DFT results

At the TASK level, oxygen vacancy with incorporated hydrogen near the interface between amorphous Al₂O₃ and the amorphous InGaZnO₄ beneath it (d_int = 0.6 Å (in a-Al₂O₃, from interface #1)) (remark: one site in one model; shallow levels aren't counted; the passivant doesn't stay bonded at the defect; its depth differs with its charge) shows a stable charge state at the VBM of amorphous InGaZnO₄ of 3 e and a stable charge state at the CBM of amorphous InGaZnO₄ of 1 e. According to TASK, an O vacancy with added 2 H near the interface of amorphous SiO₂ on amorphous InGaZnO₄ (model 2) (d_int = 3.2 Å (in a-InGaZnO₄, from interface #1)) (remark: one site in one model; shallow levels aren't counted; the passivant doesn't stay bonded at the defect; the defect moves or rebonds away from this site; its depth differs with its charge) has a stable charge state at the VBM of amorphous InGaZnO₄ of 4 e and a stable charge state at the CBM of amorphous InGaZnO₄ of 2 e.